Relaxed structures from a DFT study of an O vacancy holding one H in amorphous In-Ge oxide (In:Ge = 5:1)

They can include metastable forms and reference structures, such as a clean host or a free molecule. Learned potentials proposed many of the starting structures, and made any amorphous part.

A periodic cell (Ge10HIn50O94, charge +1), relaxed in HSE06:
155
Lattice="12.7206 0 0 0 12.7206 0 0 0 12.7206" pbc="T T T"
In 0.892 2.991 0
O 4.014 5.461 0.008
O 8.21 7.079 0.235
In 6.075 6.365 0.343
O 9.687 4.576 0.412
O 6.683 4.355 0.537
O 4.752 11.67 0.617
O 11.72 6.898 0.826
O 0.726 9.646 0.833
In 0.417 11.868 0.939
Ge 9.911 12.179 0.857
In 6.768 12.396 0.882
Ge 10.01 2.833 1.017
O 5.896 8.354 1.014
In 11.372 8.981 1.148
O 0.558 1.216 1.213
In 7.987 9.087 1.158
O 8.349 2.503 1.543
O 10.331 0.998 1.613
O 1.229 4.323 1.619
In 9.746 6.238 1.627
O 11.21 11.124 1.746
O 4.018 3.419 1.841
In 3.05 5.354 1.823
O 8.625 11.268 1.831
O 3.166 0.582 2.079
O 11.294 3.307 2.095
Ge 7.446 3.918 2.051
O 9.543 8.242 2.31
O 5.539 6.103 2.402
O 3.836 9.817 2.489
O 2.881 7.295 2.593
In 1.803 9.207 2.716
In 12.017 1.46 2.809
O 8.437 5.099 2.891
In 4.285 11.785 2.92
In 5.013 8.111 2.953
O 0.935 11.398 3.022
O 6.27 12.467 2.979
O 12.276 8.762 3.111
In 2.82 2.435 3.153
O 6.36 3.26 3.266
In 12.625 4.472 3.272
O 7.143 9.156 3.363
O 10.847 6.192 3.546
In 7.903 11.061 3.819
O 0.804 2.531 3.903
In 11.61 10.925 3.888
O 3.143 4.686 3.957
In 5.213 4.883 4.01
O 0.618 6.159 4.246
Ge 12.048 7.352 4.173
O 11.395 0.308 4.358
In 7.019 1.59 4.394
In 8.735 8.135 4.358
O 9.842 10.005 4.551
In 2.64 6.671 4.718
O 1.727 8.555 4.718
In 1.618 12.43 4.741
O 3.075 1.297 4.849
O 8.782 2.728 4.792
O 4.805 7.113 4.812
O 8.216 12.709 4.843
O 11.446 3.826 4.897
In 9.545 4.654 4.853
O 3.373 11.284 4.857
In 9.794 1.056 5.639
O 8.719 6.474 5.598
O 0.154 11.081 5.63
O 11.664 8.05 5.723
O 5.739 10.703 5.836
O 5.688 1.924 5.901
In 12.68 2.468 5.912
O 5.791 4.762 5.981
O 8.156 9.243 6.311
In 0.723 9.197 6.357
Ge 4.068 10.936 6.436
O 1.062 0.741 6.507
O 3.064 6.173 6.728
In 5.135 6.63 6.815
In 10.24 9.57 6.772
In 3.11 1.513 6.934
O 10.182 11.676 6.926
Ge 5.774 3.28 6.957
O 2.882 9.616 6.966
O 11.239 1.528 7.076
Ge 6.751 9.925 7.057
O 8.389 1.318 7.24
O 0.363 3.948 7.344
O 9.946 4.621 7.328
In 12.163 12.256 7.374
O 5.767 8.569 7.54
O 3.757 12.339 7.47
O 4.2 3.143 7.745
In 8.732 6.472 7.799
O 12.079 9.825 7.852
H 4.735 10.355 8.039
O 6.999 3.578 8.149
Ge 11.56 4.457 8.096
In 1.669 5.615 8.103
O 1.285 7.887 8.185
O 10.04 8.009 8.214
O 6.628 6.299 8.299
In 8.796 12.361 8.304
O 7.107 11.072 8.352
In 8.957 2.812 8.499
O 12.322 5.952 8.59
Ge 2.728 8.833 8.565
O 2.189 1.776 8.837
In 11.958 7.977 9.067
O 3.814 7.628 9.194
O 10.931 3.432 9.403
In 4.251 11.413 9.425
O 12.299 12.351 9.512
In 5.906 8.016 9.591
O 2.465 10.143 9.688
O 9.241 1.075 9.844
In 3.419 3.057 9.848
O 2.61 5.005 9.811
O 9.392 11.006 9.787
In 6.718 4.843 9.924
O 8.793 5.855 9.928
O 7.812 8.555 10.089
In 1.497 0.386 10.224
O 8.223 3.477 10.499
O 5.482 10.058 10.479
O 3.658 0.206 10.575
In 11.175 1.173 10.648
In 7.6 10.502 10.598
O 5.229 3.554 10.661
O 12.486 9.239 10.666
In 11.117 10.695 10.754
O 11.129 6.704 10.898
O 5.696 6.474 10.975
O 0.309 1.814 11.125
In 10.127 4.505 11.073
In 3.308 6.526 11.116
In 9.21 7.567 11.162
In 7.994 1.796 11.603
O 1.226 7.049 11.613
In 1.594 9.427 11.639
O 12.338 4.555 11.892
O 2.916 2.417 12.039
O 10.153 2.4 12.035
Ge 12.448 6.289 12.045
O 3.408 8.533 11.985
O 1.708 11.777 12.025
O 11.185 12.193 12.195
O 9.991 9.329 12.265
O 6.15 1.428 12.543
O 8.551 12.694 12.464
In 4.932 9.766 12.564
O 7.043 10.446 12.586
In 3.383 0.39 12.688
In 4.883 3.26 12.698
